Relaxed structures from a DFT study of Nb on Si's site at the perfect screw dislocation in SiC (F-43m)

They can include metastable forms and reference structures, such as a clean host or a free molecule. Learned potentials proposed many of the starting structures, and made any amorphous part.

The defect in the dipole's cell (C288NbSi287, net moment 1 μB), relaxed in r2SCAN:
576
Lattice="16.3671 -15.1168 1.5399 15.8743 15.1168 -1.5401 0 0 12.3218" pbc="T T T"
Si 23.153 7.873 -0.75
C 10.643 7.187 -0.557
C 21.36 7.278 -0.595
Si 10.644 5.303 -0.512
Si 12.424 7.83 -0.457
Si 19.551 10.426 -0.461
C 14.235 4.709 -0.382
C 19.579 4.77 -0.447
Si 16.009 5.359 -0.38
C 16 7.246 -0.41
Si 17.779 7.894 -0.442
C 12.421 9.715 -0.426
C 17.77 9.781 -0.398
Si 14.195 10.366 -0.361
Si 14.261 2.822 -0.275
C 14.177 12.252 -0.25
Si 15.938 12.911 -0.221
C 10.921 -0.393 0.047
Si 31.344 0.307 0.019
C 15.882 14.796 -0.027
Si 4.423 0.368 0.068
Si 10.875 -2.281 0.295
C 4.374 2.248 0.299
Si 27.689 2.784 0.322
C 25.907 2.122 0.408
C 9.126 -2.991 0.523
Si 6.148 2.866 0.506
Si 9.094 -4.818 0.6
Nb 21.587 -2.086 0.584
C 6.144 4.751 0.587
C 23.409 -5.358 0.689
Si 24.064 5.349 0.69
C 24.065 7.234 0.736
C 7.284 -5.361 0.84
Si 7.94 5.332 0.823
C 7.947 7.219 0.786
Si 25.193 -4.746 0.927
C 22.26 4.789 0.915
Si 9.739 7.824 0.94
C 25.183 -2.817 1.014
Si 22.259 2.931 0.985
Si 20.463 7.909 0.984
C 20.459 9.799 1.033
Si 5.422 -2.136 1.144
C 8.27 -0.463 1.121
C 9.804 2.142 1.077
C 11.552 4.683 1.071
Si 13.331 5.327 1.134
Si 18.683 5.388 1.105
C 13.322 7.214 1.1
C 18.678 7.274 1.081
Si 15.1 7.862 1.132
Si 11.522 10.344 1.102
C 3.65 -2.799 1.201
Si 26.969 -2.248 1.223
C 20.485 2.276 1.2
Si 11.575 2.794 1.179
C 16.907 4.74 1.168
C 15.09 9.748 1.171
Si 16.865 10.399 1.169
C 15.162 2.195 1.301
Si 16.927 2.853 1.272
C 16.838 12.285 1.284
Si 20.46 0.394 1.416
C 26.856 -0.372 1.459
C 18.738 -0.282 1.517
Si 1.753 0.34 1.549
Si 9.947 0.264 1.462
Si 15.22 0.309 1.505
Si 28.659 0.282 1.546
C 13.47 -0.351 1.555
C 5.318 -0.257 1.577
C 15.411 -12.922 1.748
Si 13.514 -2.236 1.747
Si 17.177 -12.267 1.772
C 17.057 -2.834 1.778
Si 18.817 -2.171 1.775
C 28.603 2.163 1.808
Si 3.475 2.874 1.842
C 17.154 -10.38 1.879
Si 13.575 -9.794 1.915
Si 18.931 -9.736 1.943
Si 15.343 -7.258 1.92
C 15.33 -5.371 1.884
Si 17.104 -4.722 1.885
C 11.751 -2.889 1.851
C 11.793 -10.44 1.979
C 13.565 -7.906 1.954
C 18.926 -7.849 1.97
C 20.713 -5.32 2.021
Si 11.762 -4.773 1.957
Si 8.18 -2.25 2.009
Si 9.984 -7.285 2.12
Si 20.709 -7.213 2.069
C 9.984 -5.407 2.12
Si 6.998 0.443 2.107
C 7.053 2.306 2.099
Si 24.983 2.8 2.089
Si 22.532 -4.758 2.204
C 22.656 -2.908 2.248
C 24.979 4.692 2.157
Si 23.155 7.879 2.33
Si 6.377 -4.695 2.443
C 8.86 4.692 2.437
C 26.11 -5.411 2.485
C 6.385 -2.794 2.538
Si 23.13 0.418 2.455
C 23.176 2.291 2.476
Si 8.86 2.801 2.498
Si 21.362 5.395 2.496
C 10.638 7.203 2.525
C 21.362 7.278 2.49
C 19.58 4.766 2.637
Si 10.646 5.312 2.568
Si 12.421 7.836 2.623
Si 17.777 7.891 2.639
Si 19.548 10.421 2.619
C 27.883 -2.887 2.748
Si 24.369 -2.279 2.653
Si 19.589 2.884 2.741
C 14.23 4.704 2.699
Si 16.006 5.356 2.701
C 15.998 7.243 2.67
C 12.414 9.723 2.656
C 17.768 9.777 2.682
Si 14.19 10.37 2.72
Si 2.729 -2.175 2.807
Si 29.645 -2.235 2.847
C 12.479 2.16 2.781
C 17.826 2.23 2.833
Si 14.253 2.815 2.806
C 14.168 12.258 2.833
Si 15.933 12.913 2.862
C 21.443 -0.3 2.953
C 29.597 -0.349 3.035
Si 12.531 0.278 3.044
Si 17.863 0.343 3.03
C 10.729 -0.377 3.133
C 2.631 -0.292 3.057
C 16.12 -0.319 3.074
Si 26.075 0.264 3.134
Si 31.349 0.309 3.081
Si 4.365 0.359 3.141
C 15.869 14.799 3.057
C 18.076 -12.891 3.29
Si 14.503 -12.3 3.321
C 14.409 -2.865 3.306
Si 16.167 -2.206 3.277
C 14.478 -10.412 3.431
Si 16.255 -9.761 3.428
Si 14.435 -4.751 3.415
C 19.783 -2.807 3.384
Si 10.831 -2.253 3.376
C 4.372 2.249 3.38
Si 27.698 2.796 3.413
C 19.828 -10.36 3.491
C 16.245 -7.874 3.461
Si 12.668 -7.285 3.512
Si 18.025 -7.228 3.492
C 12.663 -5.401 3.484
C 18.016 -5.339 3.45
Si 19.798 -4.7 3.514
Si 21.576 -2.18 3.514
C 24.401 -0.474 3.472
C 25.926 2.143 3.513
Si 10.893 -9.808 3.565
Si 21.608 -9.732 3.632
C 10.888 -7.926 3.614
C 21.61 -7.852 3.645
C 9.043 -2.82 3.599
Si 6.136 2.92 3.597
Si 9.064 -4.743 3.678
C 6.14 4.78 3.676
Si 23.409 -7.275 3.824
C 23.425 -5.407 3.797
Si 24.058 5.338 3.768
C 24.061 7.227 3.812
C 7.278 -5.345 3.921
Si 7.945 5.334 3.911
C 7.951 7.215 3.877
Si 25.23 -4.835 4.018
C 22.264 4.748 3.997
Si 9.742 7.819 4.044
C 25.289 -3.006 4.118
Si 22.271 2.859 4.071
Si 20.458 7.906 4.064
C 20.452 9.791 4.115
Si 5.423 -2.158 4.222
C 9.784 2.114 4.179
C 11.546 4.673 4.152
C 16.905 4.738 4.248
Si 13.327 5.322 4.215
Si 18.68 5.385 4.184
C 13.32 7.211 4.178
C 18.675 7.27 4.161
Si 15.099 7.861 4.211
C 15.091 9.749 4.249
Si 11.523 10.336 4.199
Si 16.867 10.401 4.248
C 3.649 -2.809 4.279
Si 27.02 -2.284 4.316
C 20.498 2.232 4.269
Si 11.565 2.779 4.266
C 15.16 2.195 4.379
Si 16.925 2.852 4.351
C 16.842 12.288 4.362
C 27.05 -0.394 4.548
Si 20.538 0.348 4.489
C 13.466 -0.353 4.603
C 5.259 -0.292 4.634
C 18.776 -0.292 4.593
Si 1.751 0.34 4.64
Si 15.215 0.307 4.567
Si 28.743 0.28 4.631
Si 6.979 0.415 4.623
Si 9.899 0.239 4.72
C 15.412 -12.922 4.825
C 17.085 -2.831 4.848
Si 13.507 -2.239 4.816
Si 17.178 -12.267 4.85
C 11.745 -2.896 4.909
Si 18.852 -2.175 4.858
C 28.622 2.164 4.888
Si 3.475 2.875 4.925
C 17.155 -10.381 4.959
Si 13.578 -9.789 4.998
Si 18.931 -9.736 5.023
C 13.568 -7.902 5.037
C 18.924 -7.85 5.05
Si 15.346 -7.255 5.002
C 15.336 -5.368 4.965
Si 11.759 -4.778 5.026
Si 17.112 -4.719 4.964
C 11.798 -10.433 5.064
Si 20.708 -7.219 5.149
C 20.704 -5.333 5.102
Si 9.981 -7.29 5.182
C 9.98 -5.41 5.169
Si 22.497 -4.731 5.248
C 22.502 -2.839 5.166
C 24.39 -0.476 5.151
C 7.043 2.237 5.158
Si 24.962 2.798 5.174
C 24.969 4.692 5.239
Si 8.172 -2.302 5.266
Si 23.152 7.869 5.41
Si 6.366 -4.71 5.531
Si 24.312 -2.306 5.516
C 8.852 4.683 5.518
C 26.113 -5.42 5.605
C 6.365 -2.822 5.641
C 8.262 -0.473 5.607
C 23.164 2.238 5.585
Si 8.84 2.791 5.578
Si 21.359 5.392 5.564
C 10.645 7.183 5.608
C 21.359 7.272 5.564
C 19.581 4.755 5.709
Si 10.644 5.3 5.651
Si 12.425 7.828 5.706
Si 17.778 7.894 5.718
C 12.423 9.713 5.738
Si 19.55 10.426 5.699
Si 19.594 2.868 5.809
C 14.233 4.709 5.779
Si 16.008 5.359 5.78
C 15.999 7.246 5.75
C 17.769 9.782 5.762
Si 14.195 10.366 5.802
C 27.885 -2.897 5.86
Si 2.734 -2.169 5.886
Si 29.644 -2.238 5.944
C 12.496 2.164 5.862
C 17.825 2.224 5.907
Si 14.259 2.822 5.885
C 14.179 12.251 5.914
Si 15.939 12.911 5.941
Si 26.027 0.242 6.035
C 29.597 -0.353 6.149
C 2.661 -0.285 6.141
C 16.108 -0.319 6.146
C 21.38 -0.297 6.093
Si 12.613 0.278 6.121
Si 17.864 0.337 6.097
Si 23.099 0.416 6.12
C 15.882 14.797 6.134
C 10.919 -0.394 6.208
Si 31.345 0.308 6.18
Si 4.423 0.369 6.229
Si 16.172 -2.205 6.347
C 18.075 -12.89 6.372
Si 14.511 -12.294 6.403
C 14.406 -2.861 6.381
C 14.482 -10.409 6.512
Si 16.257 -9.76 6.508
C 16.247 -7.874 6.542
C 18.015 -5.341 6.531
Si 14.432 -4.748 6.494
C 19.769 -2.811 6.47
Si 10.872 -2.282 6.456
C 4.374 2.249 6.46
Si 27.688 2.782 6.483
C 19.829 -10.356 6.572
Si 10.887 -9.804 6.646
Si 12.665 -7.281 6.593
Si 18.025 -7.228 6.573
C 12.656 -5.394 6.564
Si 19.796 -4.699 6.595
Si 21.543 -2.161 6.555
C 25.907 2.118 6.571
Si 21.608 -9.721 6.723
C 10.88 -7.913 6.695
C 21.61 -7.839 6.729
C 9.124 -2.992 6.684
Si 6.148 2.867 6.667
C 6.144 4.753 6.749
Si 9.093 -4.819 6.761
Si 23.406 -7.247 6.896
C 23.406 -5.353 6.856
Si 24.062 5.347 6.85
C 7.946 7.223 6.947
C 24.064 7.233 6.896
C 7.282 -5.364 7
Si 7.94 5.334 6.985
Si 25.192 -4.75 7.093
Si 22.256 2.925 7.144
C 22.259 4.785 7.073
Si 9.74 7.824 7.102
Si 20.462 7.908 7.142
C 25.173 -2.824 7.177
C 9.804 2.141 7.239
C 11.553 4.681 7.234
C 18.678 7.273 7.238
C 20.459 9.798 7.193
Si 5.421 -2.136 7.304
C 8.269 -0.463 7.282
Si 11.575 2.793 7.341
C 16.907 4.738 7.326
Si 13.331 5.326 7.296
Si 18.682 5.386 7.258
C 13.323 7.212 7.262
Si 15.101 7.861 7.293
C 15.092 9.748 7.332
Si 11.521 10.341 7.264
Si 16.866 10.399 7.33
C 3.65 -2.798 7.361
Si 26.962 -2.252 7.388
C 20.49 2.253 7.354
Si 16.926 2.851 7.429
C 16.839 12.285 7.445
C 15.16 2.195 7.46
C 26.857 -0.375 7.621
Si 9.946 0.264 7.623
Si 20.478 0.363 7.582
C 13.467 -0.351 7.713
C 5.317 -0.256 7.738
C 18.744 -0.291 7.678
Si 1.754 0.34 7.71
Si 15.218 0.308 7.662
Si 28.659 0.281 7.707
C 15.412 -12.921 7.909
Si 17.178 -12.265 7.933
C 17.076 -2.832 7.924
Si 13.512 -2.236 7.904
Si 18.84 -2.174 7.936
C 17.155 -10.379 8.04
C 15.334 -5.37 8.044
Si 17.108 -4.719 8.043
C 11.749 -2.889 8.011
C 28.603 2.163 7.969
Si 3.475 2.876 8.003
C 11.792 -10.441 8.14
Si 13.575 -9.794 8.076
Si 18.931 -9.733 8.104
C 13.566 -7.906 8.115
C 18.926 -7.845 8.131
Si 15.345 -7.257 8.08
Si 11.762 -4.773 8.117
Si 20.709 -7.208 8.231
C 20.706 -5.317 8.185
C 22.504 -2.791 8.236
Si 8.179 -2.25 8.17
Si 9.983 -7.286 8.28
C 9.983 -5.408 8.281
Si 22.498 -4.697 8.329
Si 6.998 0.443 8.268
C 7.054 2.307 8.26
Si 24.981 2.807 8.252
C 24.98 4.697 8.318
Si 23.156 7.882 8.49
C 26.109 -5.411 8.647
Si 6.376 -4.695 8.603
Si 23.115 0.448 8.632
C 23.173 2.311 8.642
C 8.86 4.693 8.597
C 21.362 7.281 8.649
C 6.384 -2.794 8.699
Si 8.86 2.801 8.659
Si 10.646 5.313 8.73
Si 21.361 5.4 8.653
C 10.639 7.204 8.686
Si 24.3 -2.251 8.761
C 19.578 4.773 8.788
C 16 7.242 8.831
Si 12.422 7.836 8.784
Si 17.778 7.89 8.798
C 12.415 9.723 8.816
C 17.77 9.777 8.842
Si 19.549 10.421 8.779
C 27.88 -2.89 8.909
C 12.48 2.159 8.942
Si 19.587 2.894 8.885
C 14.231 4.703 8.86
Si 16.007 5.355 8.86
Si 14.191 10.37 8.881
Si 2.729 -2.175 8.968
Si 29.644 -2.236 9.009
C 17.824 2.232 8.987
Si 14.253 2.815 8.966
C 14.168 12.257 8.993
Si 15.933 12.913 9.022
C 21.428 -0.247 9.149
C 2.631 -0.292 9.218
C 16.116 -0.319 9.227
C 29.596 -0.35 9.197
Si 12.531 0.278 9.204
Si 17.859 0.345 9.183
Si 31.348 0.309 9.242
C 15.868 14.798 9.219
C 10.729 -0.377 9.293
Si 26.071 0.268 9.289
Si 4.366 0.36 9.302
Si 16.167 -2.206 9.424
C 18.077 -12.89 9.451
Si 14.503 -12.3 9.482
C 14.409 -2.866 9.459
C 19.758 -2.795 9.544
Si 10.832 -2.252 9.536
C 4.372 2.25 9.541
C 14.478 -10.412 9.592
Si 16.255 -9.761 9.589
C 16.245 -7.873 9.622
C 12.663 -5.401 9.643
C 18.014 -5.336 9.612
Si 14.436 -4.751 9.574
Si 21.519 -2.121 9.613
C 24.391 -0.46 9.622
Si 27.699 2.798 9.573
C 19.828 -10.358 9.651
Si 10.894 -9.806 9.726
Si 12.669 -7.284 9.673
Si 18.024 -7.225 9.654
Si 19.793 -4.689 9.675
C 25.927 2.148 9.673
Si 21.608 -9.728 9.793
C 10.889 -7.925 9.775
C 21.609 -7.847 9.805
Si 9.064 -4.742 9.838
C 9.044 -2.82 9.759
Si 6.137 2.922 9.758
C 6.14 4.782 9.836
C 23.408 -5.368 9.932
Si 24.06 5.347 9.929
Si 23.402 -7.253 9.972
C 7.948 7.226 10.027
C 24.063 7.234 9.973
C 7.279 -5.344 10.081
Si 7.943 5.34 10.066
Si 25.217 -4.821 10.168
C 25.255 -2.991 10.245
Si 22.266 2.886 10.228
C 22.264 4.767 10.158
Si 9.74 7.827 10.199
Si 20.459 7.908 10.225
C 9.785 2.115 10.34
C 11.547 4.673 10.313
Si 18.681 5.388 10.342
C 13.321 7.211 10.339
C 18.677 7.272 10.321
C 20.453 9.792 10.276
C 3.65 -2.809 10.44
Si 5.423 -2.158 10.383
C 20.482 2.287 10.418
Si 11.566 2.779 10.427
C 16.907 4.739 10.408
Si 13.329 5.322 10.376
Si 15.1 7.861 10.372
C 15.092 9.748 10.41
Si 11.52 10.34 10.355
Si 16.868 10.4 10.409
Si 27.005 -2.28 10.464
C 15.161 2.195 10.539
Si 16.926 2.854 10.509
C 16.842 12.287 10.522
Si 20.51 0.422 10.622
C 27.044 -0.392 10.705
C 18.763 -0.276 10.746
Si 15.215 0.307 10.726
C 13.467 -0.354 10.763
C 5.259 -0.291 10.794
Si 1.751 0.34 10.801
Si 28.74 0.279 10.79
Si 6.979 0.416 10.784
Si 9.9 0.239 10.881
C 15.411 -12.922 10.986
Si 17.177 -12.267 11.011
C 17.062 -2.828 10.998
Si 13.509 -2.24 10.974
Si 18.822 -2.164 11.006
C 28.621 2.163 11.048
C 17.154 -10.381 11.12
C 15.333 -5.369 11.127
Si 17.107 -4.716 11.125
C 11.747 -2.895 11.069
Si 3.474 2.875 11.086
C 11.799 -10.431 11.224
Si 13.578 -9.789 11.159
Si 18.93 -9.736 11.183
C 13.567 -7.902 11.198
C 18.923 -7.851 11.211
Si 15.345 -7.256 11.163
Si 11.76 -4.777 11.186
C 22.501 -2.829 11.25
Si 9.983 -7.287 11.342
Si 20.706 -7.219 11.309
C 9.981 -5.408 11.33
C 20.697 -5.331 11.258
C 24.383 -0.458 11.29
C 7.043 2.238 11.318
Si 24.969 2.813 11.331
Si 22.479 -4.718 11.402
Si 8.173 -2.301 11.427
C 24.975 4.703 11.399
Si 6.367 -4.708 11.692
Si 24.318 -2.285 11.667
C 23.175 2.275 11.738
Si 8.84 2.793 11.737
C 8.851 4.686 11.675
Si 21.359 5.401 11.727
C 26.108 -5.409 11.756
C 6.366 -2.821 11.802
C 8.263 -0.472 11.768
C 27.878 -2.894 12.01
Si 2.734 -2.169 12.047
C 12.498 2.164 12.023
Si 19.587 2.89 11.969
Si 29.641 -2.238 12.1
C 17.824 2.232 12.07
C 21.355 -0.136 12.175
Si 26.026 0.249 12.193
Si 23.102 0.461 12.248
C 29.594 -0.352 12.309
C 2.661 -0.286 12.302
C 16.105 -0.318 12.308
Si 12.615 0.278 12.282
Si 17.857 0.345 12.253
C 18.074 -12.891 12.533
C 14.403 -2.861 12.543
Si 16.166 -2.204 12.508
Si 14.51 -12.295 12.563
C 19.648 -2.835 12.601
C 14.481 -10.411 12.672
C 19.828 -10.357 12.733
Si 16.255 -9.762 12.669
C 16.243 -7.878 12.703
Si 18.019 -7.234 12.735
C 12.655 -5.394 12.725
C 18.004 -5.352 12.695
Si 14.431 -4.748 12.656
Si 19.782 -4.704 12.744
Si 10.89 -9.799 12.807
Si 12.666 -7.279 12.754
Si 21.608 -9.722 12.884
C 10.882 -7.91 12.856
C 21.61 -7.841 12.888
Si 23.408 -7.249 13.052
